{"formula": "MnTa2O6 (manganese(II) tantalate)", "sg": "No. 136", "xc": "r²SCAN+U+rVV10", "maximum local moment m_max [μB]": 4.18, "saturation magnetisation μ_0M_s [T]": 0.00, "min(E_non-FM) − EFM [meV per magnetic atom]": -5}
{"formula": "ordered CdTe0.2S0.8", "sg": "No. 160", "case": "(11-20)-oriented surface", "xc": "r²SCAN+rVV10", "specific surface energy [J/m^2]": 0.46}
{"formula": "Cu3MgFe2O8 (copper magnesium iron oxide)", "sg": "No. 166", "xc": "r²SCAN+U", "shear modulus [GPa]": 61, "elastic modulus [GPa]": 165}
{"formula": "Zr2Co2In", "sg": "P4/mbm", "case": "(201) surface", "xc": "DFT (r2SCAN)", "r²SCAN adsorption energy of F [eV]": -2.155}